First-principles data

Ga2AlPAs2 [Imm2]
functional: r2SCAN
volume per atom: 22.0 Å3/atom